Q: What does r2SCAN give for Rh2Zr3Hf2 (C2/m, #12)?
A: The average atomic basin volume of hafnium from Bader analysis is 19.7 Å3, the average atomic basin volume of zirconium from Bader analysis is 17.8 Å3 and the average atomic basin volume of rhodium from Bader analysis is 25.1 Å3.

Task: estimate the r2SCAN result for SiO2 (Pna21).
Answer: average Si Bader charge 3.37 e and average O Bader charge -1.68 e

Q: What does r2SCAN+rVV10 give for BaCeS3 (Pnma)?
A: The C44 is 20.7 GPa, the C55 is 29.8 GPa and the C66 is 26.0 GPa.

Task: estimate the r2SCAN+rVV10 result for C12H15NO6 (P21, #4).
Answer: formation energy -0.31 eV per atom

Task: estimate the r2SCAN result for BaSiB2Se6 (P1, #1).
Answer: formation energy -0.77 eV per atom

Task: estimate the r2SCAN result for BiIn2Au7 (Cmmm, #65).
Answer: interband part of Im ε(ω) at a photon energy of 0.5 eV 92, interband part of Im ε(ω) at a photon energy of 0.75 eV 72, interband part of Im ε(ω) at a photon energy of 1 eV 56, interband part of Im ε(ω) at a photon energy of 1.25 eV 44, interband part of Im ε(ω) at a photon energy of 1.5 eV 29 and interband part of Im ε(ω) at a photon energy of 2 eV 18

Q: What does r2SCAN give for PdNb6Ta (I4/mmm, #139)?
A: The shear modulus G is 57.8 GPa, the Young's modulus E is 157 GPa, the transverse contraction ratio is 0.36, the density is 9.96 g/cm3, the inverse volume compressibility is 186 GPa and the universal anisotropy is 0.08.

Q: What does r2SCAN give for Ca2Ni3Cu4 (Fmmm)?
A: The electronic density of states at the Fermi level N(EF) is 0.45 per eV per atom.

Q: What does r2SCAN give for Ag2CoSc5 (Pbam, #55)?
A: The average Sc Bader charge is 1.35 e, the average Co Bader charge is -2.57 e and the average Ag Bader charge is -2.08 e.

Task: estimate the r2SCAN result for RhYP (P-6m2, #187).
Answer: absorptance averaged over the solar spectrum in the opaque limit 42 %, T_vis of a 10 nm film 38 %, width of the hyperbolic region 0.13 eV and ⟨ε2^inter⟩ (800–2500 nm) 21

Task: estimate the r2SCAN result for Sr2Bi3V3O14 (P-1).
Answer: me* at 10° from a 2.0 m_0, electron effective mass at 15° from [111] 7.1 m_0 and electron effective mass at 26° from [01−1] 12 m_0

Task: estimate the r2SCAN + spin-orbit coupling result for C4H5F2NO2 (P21/c, #14).
Answer: valence-band spin splitting 0.00 meV, valence-band spin-splitting strength αv 0.00 eV Å, spin splitting ΔCB 0.00 meV and conduction-band spin-splitting coefficient α 0.00 eV Å

Task: estimate the r2SCAN result for ZnLa (Pmma, #51).
Answer: Re(ε) at 633 nm -6.9 and imaginary part of the dielectric function at 633 nm 21

Task: estimate the r2SCAN+rVV10 result for CrSbS3 (Pnma, #62).
Answer: C44 27.9 GPa, C55 31.6 GPa and C66 50.3 GPa

Task: estimate the r2SCAN result for BaCaCu2Ga2 (P-3m1).
Answer: unscreened Drude plasma frequency ħω_p 4.51 eV, minimum unscreened plasma energy over polarizations 2.14 eV, energy of the lowest-lying plasmon 10.74 eV, −Re(ε)/Im(ε) at a wavelength of 633 nm 0.63, absorptance averaged over the solar spectrum in the opaque limit 35 % and T_vis of a 10 nm film 36 %

Task: estimate the r2SCAN result for SnGaPd4Mg2 (R-3m, #166).
Answer: interband part of Im ε(ω) at a photon energy of 0.5 eV 131, interband part of Im ε(ω) at a photon energy of 0.75 eV 37, interband part of Im ε(ω) at a photon energy of 1 eV 13, interband part of Im ε(ω) at a photon energy of 1.25 eV 6.0, interband part of Im ε(ω) at a photon energy of 1.5 eV 3.0 and interband part of Im ε(ω) at a photon energy of 2 eV 2.8

Q: What does r2SCAN give for RuFeTa6 (I4/mmm, #139)?
A: The principal EFG component Vzz at the Fe site is -4.82 ×10²¹ V/m², the asymmetry parameter of the electric field gradient at Fe is 0.00, the principal EFG component Vzz at the Ru site is -7.33 ×10²¹ V/m², the asymmetry parameter of the electric field gradient at Ru is 0.00, the Ru NQCC (absolute value) is 81.5 MHz and the highest Ru NQR frequency is 24.5 MHz.

Q: What does r2SCAN+rVV10 give for C22H32Na2O16 (P-1)?
A: The C44 is 7.8 GPa, the C55 is 9.9 GPa, the C66 is 10.2 GPa, the C14 is 0.2 GPa, the C15 is -0.2 GPa and the C16 is 3.9 GPa.

Task: estimate the r2SCAN result for CuSrBaGe3 (Fmmm, #69).
Answer: absorptance averaged over the solar spectrum in the opaque limit 56 %, T_vis of a 10 nm film 29 %, width of the hyperbolic region 0.00 eV and ⟨ε2^inter⟩ (800–2500 nm) 16

Q: What does r2SCAN+rVV10 give for UBaTe4 (C2/m, #12)?
A: The formation energy is -1.25 eV per atom.

Q: What does r2SCAN give for Hf4Ni3Ir (Pmm2)?
A: The worst-axis resistivity scaling figure of merit ρ0 × λ is 16.4 ×10⁻¹⁶ Ω m².

Q: What does r2SCAN+rVV10 give for BaRbBr3 (Pnma, #62)?
A: The atomic volume is 37.2 Å3/atom.

Task: estimate the r2SCAN result for Al15Ni3Ge4 (Im-3m, #229).
Answer: Re(ε) at 633 nm 1.5 and imaginary part of the dielectric function at 633 nm 43

Q: What does r2SCAN give for AuZrHfC (R3m, #160)?
A: The saturation magnetization is 0.14 T and the degree of spin polarisation at the Fermi energy is -46 %.